DFT results

[optB88-vdW//rev-vdW-DF2] Ru(cyclo[CH2CHCHCHCHCH])(PhEt) adsorbed on Ru(10-11), PhEt: ethylbenzene (remark: the same calculation in rev-vdW-DF2 missed its lab check; an adsorbate's ring lies on the surface, and has nearly left its metal): formation energy (reference species: Ru(s), CH4(g), H2(g)) = 10.05 eV
[hybrid DFT (HSE06)] monoclinic gallium(III) oxide, calcium–vacancy defect pair (Ca_{Ga}–V_{O}), Ga site: 6-fold O coordination, mean distance 2.00 Å, O site: 3-fold Ga coordination, mean distance 1.87 Å, net moment 1 μB (q = 0) and 0 μB (q = -1), metastable geometry for q = 0 (remark: one charge is never the lowest (negative U)): ε(0/1-) − E_v = 2.22 eV, E_c − ε(0/1-) = 1.99 eV
[LAK on r2SCAN geometries] a-InGaZnO (In:Ga:Zn = 2:3:1), O atom (bonded to 1 In, 1 Ga and 2 Zn at 1.86 to 2.29 Å), defect-free, melt-quenched sample 5 (remark: such values missed their lab check; a learned potential made the glass): ¹⁷O quadrupolar coupling constant C_Q = 1.85 MHz
[DFT (r2SCAN)] NbAl3 [I4/mmm], P trapped at a vacancy of Nb, P next to 8 Al: lowest of the three local vibrational mode energies of P (host atoms fixed) = 34 meV, energy quantum of the second-highest of the three localised phosphorus vibrations with the host held fixed = 34 meV, highest vibrational mode energy ħω of P (host atoms fixed) = 38 meV
[DFT (r2SCAN)] added rhodium atom in sp²-hybridized amorphous BN, charge q = +1, average of all cells (remark: the glass is a bond-switching model; the guest binds to a flaw of the glass in some cells): atoms-in-molecules charge of Rh in the pre-migration state = 0.47 e, M_tot (initial state of migration) = 0.0 μB, shortest interatomic distance to Rh in the initial state of migration = 2.03 Å, strain energy of the glass in the initial state of migration = 0.25 eV
[B3LYP-D4/C-PCM with no outer waters] aqueous [Au(CH2N5)2]⁻, linear, singlet, ligand bound by 2 ring N; ligand, in any protonation state: 5-aminotetrazolate: d(N–H) of the most positively charged hydrogen = 1.017 Å, zero-point energy = 277.9 kJ/mol, gold coordination number (CN) = 2
[B3LYP-D4/C-PCM] first transition state in the aqueous oxidation of the Si-Si bond of SiH3-SiH3 (a cluster model of silicon) by H2O2, 4 further explicit waters, etchant at 1 mol/L, multistep oxidation; at this point: Si-O forms and 2 H transfers: internuclear distance of the scissile Si–Si bond to the leaving group = 2.354 Å, imaginary frequency (absolute value) = 658 cm⁻¹
[ωB97M-V/SMD//B3LYP-D4] the first transition state in the aqueous cleavage of the Cd-Te bond of Cd(OH)(H2O)2-TeH (a cluster model of CdTe) by HF, 3 further explicit waters, etchant at 1 mol/L, a path on which the metal first binds the new group; at this point: Cd-F forms: Wiberg bond index (WBI) for the Cd-Te bond to the departing group = 0.43, IAO net charge q(Cd) of the central atom = 1.45 e, leaving Te atom charge (IAO) = -0.67 e, Wiberg index of the developing Cd···F bond = 0.04
[HSE06 ΔSCF] bilayer of a-Al2O3 on top of a-In3GaZn2O8, Al atom (bonded to 4 O at 1.73 to 1.85 Å; 2.1 Å from the defect's centre; 5.1 Å into the amorphous Al2O3 from the interface) at an O vacancy (charge +2; 5.2 Å into the amorphous Al2O3 from the interface) in a stack (remark: atoms' shifts narrowly missed their lab check; one small model of the interface; includes a wider rearrangement of the stack; the frozen core made Al's shifts 12% off in test molecules; not converged with the cell's size): ΔE_B(Al 2p) relative to the same atom in the defect-free system = 0.84 eV
[DFT (r2SCAN)] amorphous InGaZnO4, O atom (bonded to 2 In, 1 Ga and 1 Zn; 3.36 Å from the defect) at an O vacancy holding one H (charge -1; as H on metal; the missing O was bonded to 2 Ga and 1 Zn; nearest metals Ga at 1.4 Å, Zn at 1.9 Å, Ga at 2.3 Å, Ga at 3.0 Å and Zn at 3.4 Å) (remark: not checked against measurements; a learned potential made the glass; it may ionize in a larger cell; metals trap two of the electrons, and in HSE06 such forms are almost never as stable as charge +1; without the cell's charged background, about 0.2 eV higher per unit of positive charge; with the core hole its sign may differ): O 1s BE shift (initial state only) vs. mean O BE of the defect-free film = -0.19 eV, initial-state O 1s core-level shift (CLS) from the same atom's binding energy in the pristine structure = -0.21 eV
[hybrid DFT (HSE06)] aluminum nitride, germanium–zirconium defect pair (Ge_{Al}–Zr_{Al}), charge -1, spin 1/2, about Cs symmetry, nucleus: N with 3 Al at 1.85 to 1.89 Å and 1 Zr at 2.14 Å, 2.14 Å from the atom with the most spin, mean of 2 alike: a_iso(¹⁴N) = 0.27 MHz, ¹⁴N dipolar HFCC A_dip (A∥ = A_iso + 2A_dip) = 1.51 MHz, C_Q(¹⁴N) = -0.85 MHz, η = 0.45, atomic spin population (Voronoi partitioning) = 0.042 electrons, p-projected spin magnetization within the atom's PAW sphere = 0.011 electrons
[collision-limit rate theory on ωB97M-V//ωB97X-D3(BJ)] gas-phase protolysis Cu(hfac)(vtms) + N2H4 → Cu(NH2NH)(vtms) + Hhfac, Hhfac: hexafluoroacetylacetone (enol), hfac: hexafluoroacetylacetonate, vtms: vinyltrimethylsilane, SiC5H12 (remark: this method missed its lab check on rates; no saddle was found, and the real rate may be far lower): log10 of the upper-bound bimolecular rate constant in cm³/(molecule·s) at 100 °C (high-pressure limit) = -30.7, log10 of the upper-bound bimolecular rate constant in cm³/(molecule·s) at 200 °C (high-pressure limit) = -25.8, log10 of the upper-bound bimolecular rate constant in cm³/(molecule·s) at 300 °C (high-pressure limit) = -22.6, log10 of the upper-bound bimolecular rate constant in cm³/(molecule·s) at 400 °C (high-pressure limit) = -20.4
[ωB97X-D3(BJ)] gaseous Pt(CO)2(thf), name: dicarbonyl(tetrahydrofuran)platinum: Hirshfeld atomic charge of Pt = 0.05 e, lowest CO ligand charge (Hirshfeld) = -0.08 e, maximum Hirshfeld ligand charge q_max(CO) = -0.06 e, Hirshfeld charge on the tetrahydrofuran ligand = 0.09 e
[LAK on r2SCAN geometries] amorphous In-Ga-Zn oxide (In:Ga:Zn = 10:1:1), In atom (neighbours O at 2.08, 2.15, 2.22, 2.24 and 2.62 Å; nearest metal In at 3.13 Å; 3.65 Å from the defect) with the most spin in its sphere at an O vacancy (charge +1; the missing O was bonded to 3 In; nearest metals In at 2.2 Å, In at 2.3 Å, In at 2.8 Å, Zn at 3.6 Å and In at 3.7 Å) (remark: a learned potential made the glass; it may ionize in a larger cell; this form is never the stable one in HSE06): integrated s spin density within the atom's PAW sphere = 0.100 electrons, p-projected spin density integrated over the atomic PAW sphere = 0.059 electrons, n_d↑ − n_d↓ in the atom's PAW sphere = 0.002 electrons
[hybrid DFT (HSE06)] HfO2 [Pca21], C on O's site next to Mg on Hf's site, charge +1, spin 1/2, on the O site with 3 Hf at a mean 2.10 Å, about C1 symmetry, nucleus: O with 1 C at 1.41 Å, 2 Hf at 2.16 to 2.32 Å and 1 Mg at 2.34 Å, 1.41 Å from the atom with the most spin (remark: the electron may be partly the host's own): isotropic part of the ¹⁷O hyperfine tensor = -12.8 MHz, ¹⁷O dipolar hyperfine coupling T (A∥ = a_iso + 2T) = -14.0 MHz, oxygen-17 quadrupole coupling constant (QCC) = -7.76 MHz, η = 0.56, atomic spin population (Voronoi partitioning) = 0.081 electrons, PAW-sphere s spin population of the atom = 0.002 electrons
[DFT (r2SCAN)] O-vacancy center plus extra F in the near-interface region of the Al2O3/Ge(001) structure, 0.4 Å deep in a-Al2O3 from interface 1 (top (001) surface of Ge) (remark: one site in one model; includes a wider rearrangement of the stack; not checked against measurements): dissociation energy for release of a free F atom, defect charge q = 0 in both initial and final states = 4.58 eV, binding energy relative to an isolated F atom with the Fermi level at the Ge valence band maximum (positive = bound) = 4.79 eV, F binding energy with respect to the isolated atom, Fermi energy at the centre of the Ge band gap (positive if binding is favourable) = 4.66 eV
[DFT-PBEsol] α-cristobalite SiO2(101) with 4.9 single silanols per nm², band of the antisymmetric deformation of CH3 bonded to C (2 modes per cell) at the reacting site before the step O-Ru(EtCp)* + N2H4 → O-Ru(NHNH2)* + EtCpH (earlier: Ru(EtCp)(dmpd) binds at O-H and loses dmpd as Hdmpd; dmpd = 2,4-dimethylpentadienyl), 1.6 nm² cell (remark: such values missed their lab check in r2SCAN+rVV10; another conformer than in r2SCAN+rVV10): intensity-weighted average harmonic wavenumber = 1426 cm⁻¹
[DFT-PBEsol] antipolar orthorhombic (Pbca) HfO2 with Sc on 6.25% of the cation sites and Mo on 3.12% of the cation sites, stress-free, one quasi-random Hf29Sc2MoO64 cell (remark: not checked against measurements): energy above the polar orthorhombic phase (Pca2_1) = -13.7 meV per formula unit
[hybrid DFT (HSE06)] interstitial C near the interface of Al2O3 on 4H-SiC(0001), 4.0 Å into the amorphous Al2O3 from interface 2, the C face, (000-1), of 4H-SiC against Al2O3, bonded to 1 Al + 2 O at charge +2, bonded to 5 Al at charge -4, Fermi level at the VBM of 4H-SiC, against graphite (remark: one site in one model; includes a wider rearrangement of the stack; the defect moves or rebonds away from this site; its depth differs with its charge; not checked against measurements): formation energy of the defect with charge q = -4 = 13.23 eV
[HSE06 on r2SCAN geometries] a-InGaZnO (In:Ga:Zn = 3:2:1), In atom (bonded to 6 O; 3.81 Å from the defect) at an O vacancy (charge 0; the missing O was bonded to 2 In and 1 Ga; nearest metals In at 1.7 Å, In at 1.9 Å, Ga at 2.6 Å, Ga at 3.1 Å and Ga at 3.4 Å) (remark: such values missed their lab check, which had only other elements; a learned potential made the glass): indium-115 quadrupolar coupling C_Q = -168 MHz
[PBE0-D3(BJ)/SMD//B3LYP-D4 with no outer waters] displacement of 2 H2O from [Pd(C2H7NO)(H2O)2]²⁺(aq) by C2H7NO(aq) to form [Pd(C2H7NO)2]²⁺(aq), ligand, in any protonation state: ethanolamine (remark: the same calculation in ωB97M-V/SMD missed its lab check; the method's mean absolute error on like measurements is 10.0 log units): log stability constant (log₁₀ K) at 25 °C = 15.8
[HSE06 ΔSCF on r2SCAN+rVV10 geometries] bare zinc-blende ZnS(110), C atom (bonded to 2 O and C) of intact adsorbed acetic acid, surface coverage 0.82 nm⁻² (remark: its lab check passed, but had no case like this; less sure, as electrons probably drifted into a level that the hole pulls down): C 1s core ionization energy (relative to the vacuum level of the surface with no adsorbate, calibrated using one experimental peak) = 294.83 eV
[DFT (r2SCAN)] niobium metal [Im-3m, no. 229], vacancy-mediated migration of scandium, substitutional on the Nb site, paired with V_Nb (remark: this method missed its lab check on differences between solutes): intrinsic diffusion activation energy (equilibrium vacancies) = 2.96 eV, activation energy of diffusion at a fixed vacancy concentration = 0.17 eV
[rev-vdW-DF2] reaction Rh(CH2CHCHCH2)(Cp)* → Rh(CH2CHCHCH2)* + (Cp)* on Rh(111) precovered with 7.6 CO per nm², lateral cell area: 1.57 nm² (remark: this method missed its lab check on clean surfaces' barriers; an adsorbate's ring lies on the surface, and has nearly left its metal): transition-state energy relative to the adsorbed reactant = 0.12 eV